Computed values

The etch step (*O)SiF3 + HF(g) + NH3(g) → *OH + NH3(g) + SiF4(g) (HF breaking the last Si-O back bond, with NH3 as the proton's relay; once the site has reacted with 1 HF) on OH-terminated α-quartz SiO2(0001) (9.7 geminal silanols/nm²) (1.44 nm² surface cell) was studied in rev-vdW-DF2//r2SCAN+rVV10 (remark: not checked against measurements; a proton is already shared or passed in the adsorbed state), where its co-adsorption energy of both molecules before reaction (negative if bound) equals -1.39 eV.